Calculated properties

| Crystal | System | Theory | Remark | Si 2p3/2 XPS chemical shift vs. Si bonded to 3 C and one Cl in gas-phase TMCS [eV] |
|---|---|---|---|---|
| amorphous SiO2 surface at a coverage of 4.1 OH per nm² | Si atom (in a molecule with no bond to the surface; bonded to 3 C and Cl) of intact adsorbed SiMe3Cl, coverage 0.69 per nm² | PBEsol ΔSCF on r2SCAN+rVV10 geometries | not checked against measurements; one small patch, and a learned potential made the glass; the surface is metastable, as it has a lower form | -0.20 |